First-principles data

compound & space group & case & functional & remark & result \\
\hline
w-Al$_{0.67}$Sc$_{0.33}$N:Y with Y at 16.7% of cation sites & - & (0001) film at -3% biaxial strain, one quasi-random Al24Sc16Y8N48 cell & LDA & not checked against measurements & stiffened longitudinal acoustic velocity along c 7.83 km/s \\
gaseous RhCp(CO)(py) & - & name: carbonyl(cyclopentadienyl)(pyridine)rhodium & ωB97X-D3(BJ) & - & shortest Rh–C bond length (central atom to ligand) 1.828 Å; maximum Rh–C distance (central atom to ligand) 2.306 Å; interatomic distance d(Rh-N) 2.093 Å; ∠C–Rh–Cp 138 degrees; angle between the Rh–C and Rh–N bonds 91 degrees; cyclopentadienyl–rhodium–nitrogen angle 131 degrees \\
amorphous form of InGaZnO$_{4}$ & - & Ga atom (bonded to 6 O; 3.51 Å from the defect) at an O vacancy holding one H (charge -1; as H on metal; the missing O was bonded to 1 In, 1 Ga and 1 Zn; nearest metals Ga at 1.8 Å, Zn at 2.1 Å, In at 2.6 Å, Zn at 2.7 Å and Zn at 3.3 Å) & HSE06 on r²SCAN geometries & such values missed their lab check; a learned potential made the glass; it may ionize in a larger cell; metals trap two of the electrons, and in HSE06 such forms are almost never as stable as charge +1; includes a lasting rearrangement of the glass & NQCC C_Q for Ga-71 17.5 MHz \\
a-Ga-Zn-O (cation ratio Ga:Zn = 1:1) & - & O atom (bonded to 1 Ga and 2 Zn; 2.91 Å from the defect) at an O vacancy (charge 0; the missing O was bonded to 1 Ga and 3 Zn; nearest metals Ga at 1.6 Å, Zn at 1.8 Å, Zn at 2.5 Å, Zn at 2.7 Å and Ga at 3.6 Å) & r2SCAN & not checked against measurements; a learned potential made the glass; with the core hole its sign may differ & initial-state O 1s core-level binding energy shift relative to the O average in the defect-free film -0.55 eV; initial-state oxygen 1s core-electron binding energy minus that of the same atom without the defect 0.08 eV \\
the reaction SiFI* → SiF* + I* on Si-terminated tetragonal WSi2(112) & - & - & r²SCAN+rVV10//rev-vdW-DF2 & not checked against measurements; the surface itself rearranges & ΔE of reaction with adsorbates at infinite separation -0.26 eV \\
Si$_{22}$C$_{22}$O$_{33}$H$_{66}$ model of organosilicate glass (SiCOH) with a methyl-to-silicon ratio of 1 & - & reaction Si-O + H2O → Si-OH + H-O of one molecule with one Si-O bond, at one 1.63 Å bond picked as typical, with the attacked Si bonded to 3 O and 1 C, and the leaving O to 2 Si at an angle of 148° to the bond & r²SCAN+rVV10 & barely checked against measurements; the glass is a bond-switching model; probably about 0.2 eV too low, to judge by coupled cluster on molecules & transition state energy E$_{TS}$ (referenced to the free gas and pristine glass) 1.42 eV; barrier height from the molecule's lowest-energy configuration adjacent to the bond 1.72 eV \\
Cl on O's site in amorphous In-Zn oxide (In:Zn = 1:1) & - & Fermi level at the conduction band minimum, against ½Cl2 and ½O2 & DD-PBE0 & a learned potential made the glass; not checked against measurements; the sites that gave a value needn't be typical; some sites trap no further electrons; some of its traps are shallow in r2SCAN, and may ionise in a larger cell & standard deviation of the defect formation energy across sites (q = -1) 0.81 eV \\
interstitial F at the coincidence interface of C54 TiSi2(001) with two sheets of graphene & - & one solute atom per 0.59 nm², matched at 1:4 surface cells, rotated by 0.1°, graphene strained by -2.8% and -3.4%, with a the shortest axis and c the longest & rev-vdW-DF2 & the same calculation in r2SCAN missed its lab check; an idealized interface, with no sites tried inside the graphene & Rice-Wang change in work of separation per solute atom, solute on the TiSi$_{2}$ fracture surface (negative if embrittling) -0.93 eV \\
bare Cu(111) & - & reaction MeSO3H → O3SMe* + H* (by O-H scission; MeSO3H = methanesulfonic acid), 0.88 nm² cell, gas at 10 Pa & transition-state theory on rev-vdW-DF2//r²SCAN+rVV10 & this method missed its lab check on sticking probabilities & E$_{a}$(from adsorbed state, 250 °C) in the Arrhenius rate law 0.30 eV; log10(k/s⁻¹) from the adsorbed state at 250 °C 9.8; log10 of the reverse rate constant in s⁻¹ at 250 °C 4.1; log10 of the reactive sticking probability at 250 °C -2.6 \\
a-Ga$_{2}$O$_{3}$ with interstitial H & - & 180-atom sample no. 8, Fermi level at the conduction band minimum, against ½H2 & HSE06 & a learned potential made the glass; not checked against measurements & site-minimum formation energy, charge +1 0.00 eV; defect formation energy at the lowest-energy site (q = -1, only the hydride counted for q = -1) 0.23 eV \\
reaction Si(OSiH$_{3}$)$_{3}$-OH + HF + HCl (aq, Si-O cleavage, SiO$_{2}$ cluster model) & - & 3 further explicit waters, etchant at 1 mol/L, its parts already together, associative path & ωB97M-V/SMD//B3LYP-D4 & this method missed its lab check; in ωB97M-V/SMD it lies below a neighboring minimum, so is no barrier from that side & Gibbs free energy change from the isolated reactants to the second transition state (hydrogen transfer) at 25 °C 42.4 kJ mol⁻¹; ΔG‡ for H transfer via TS3 measured from the separated reactants at 25 °C 38.5 kJ mol⁻¹; ΔG‡ of TS4 (H transfer) measured from the separated reactants at 25 °C 39.4 kJ mol⁻¹ \\
conversion of one MoO$_{2}$Br$_{2}$(g) with 3 CH$_{3}$CH$_{2}$OH(g) to Mo(s), releasing 3 CH$_{3}$CHO(g), 2 HBr(g) and 2 H$_{2}$O(g) & - & - & rev-vdW-DF2 & this method missed its lab check, putting depositions too far uphill & electronic contribution to the reaction energy 3.28 eV; Δ$_{r}$G at 200 °C, p$_{i}$ = 1 bar for every gas 0.73 eV; Δ$_{r}$G at 300 °C, p$_{i}$ = 1 bar for every gas 0.30 eV; Δ$_{r}$G at 400 °C, p$_{i}$ = 1 bar for every gas -0.14 eV \\
a-HfO$_{2}$ with an OH site density of 6.7 sites/nm² & - & reaction C4H12NOSi* + H* → C4H13NOSi at a full inhibitor layer of bis(dimethylamino)dimethylsilane (bound by SiMe2(NMe2)2 + H* → SiC4H12N* + C2H7N; 1.7 per nm²), 1.19 nm² cell & transition-state theory on r²SCAN+rVV10 & this method missed its lab check on layers' densities and losses; one patch of a glass that a learned potential made & Arrhenius parameter E$_{a}$ for the forward rate constant at 250 °C 0.94 eV; log10 of the forward pre-exponential factor (in s⁻¹) at 250 °C 11.3; log10[k₊ (s⁻¹)] for the forward reaction at 250 °C 2.3; log10 of the reverse rate constant in s⁻¹ at 250 °C 12.9; −k$_{B}$ d ln k$_{des}$/d(1/T) of the gaseous product at 250 °C 1.58 eV; log10(A$_{des}$ / s⁻¹) for the gaseous product at 250 °C 20.2 \\
β-Si$_{3}$N$_{4}$(0001) with a mixed termination of 6.0 NH$_{2}$ nm⁻² and 6.0 NH nm⁻² & - & etch step (*N)2ZrF2 + HF(g) + H2O(g) → (*N)ZrF3 + *NH + H2O(g) (HF breaking the Zr-N back bond, with H2O as the proton's relay; once the site has reacted with 1 HF; Zr in place of the reacting Si atom; the site also has a dative bond to *NH; the site also has a dative bond to *NH2), 1.50 nm² cell & RPBE//r²SCAN+rVV10 & not checked against measurements & ΔE$_{ads}$ of the co-adsorbed reactant pair (negative if favorable) -0.34 eV \\
C & Fd-3m & B on C's site next to B on C's site, in its lowest form at each charge & DD-r²SCAN & - & lowest eigenvalue of the elastic dipole tensor in charge state 0 (positive for lattice expansion) 7.8 eV; P$_{2}$ (q = 0), elastic dipole tensor eigenvalue with P$_{1}$ ≤ P$_{2}$ ≤ P$_{3}$ (positive for expansion) 15.3 eV; highest principal component of the elastic dipole tensor, P$_{max}$ (charge state 0, positive for expansion of the host) 15.3 eV \\
gas-phase reaction TaCl4(OiPr) → TaCl3(OiPr) + Cl & - & - & CCSD(T)//PBE0-D3(BJ) & - & bond strength as the dissociation enthalpy at T = 298 K 377.1 kJ mol⁻¹ \\